DFT results

compound & symmetry & theory & result \\
\hline
K2CaCu2Cl6 & C2/m & r2SCAN+rVV10 shifted to the HSE06 gap & n_c(589 nm) 1.71; refractive index at 589 nm for light polarized along b 1.72; refractive index along a* (λ = 589 nm) 1.75 \\
Rb3Na2TlBi2 & P3m1 & r2SCAN+rVV10 & ΔE_f -0.40 eV per atom \\
bismuth tin selenide (BiSnSe) & R3m & r2SCAN+rVV10 & Im ε_inter at ħω = 3 eV 22; Im ε_inter at ħω = 5 eV 6.3 \\
NbCrRu & Amm2 & r²SCAN & magnetization M 0.00 Bohr magnetons per atom \\
V2MoTe5Se & Cm & r2SCAN+rVV10 & modulus of rigidity 20.7 GPa; Young's modulus E 51.5 GPa; negative ratio of transverse to axial strain 0.24; ρ 6.73 g/cm³; bulk modulus −V(∂P/∂V) 26.9 GPa; universal anisotropy 2.1 \\
KCuThSeS₂ & Cmcm & r2SCAN+rVV10 & occupied Th 5f band center relative to the valence band maximum -1.55 eV; Se 4p orbital occupancy per atom 4.7; occupied Se 4p band center relative to the valence band maximum -2.52 eV; S 3p orbital occupancy per atom 4.7; occupied S 3p band center relative to the valence band maximum -2.46 eV \\
thallium cadmium nickel fluoride (Tl₃CdNi₂F₉) & P3̄m1 & r2SCAN+U & magnetization M 0.00 Bohr magnetons per atom \\
scandium gallium telluride (Sc₆GaTe₅) & C2/m & r2SCAN+rVV10 & calculated band gap 0.00 eV \\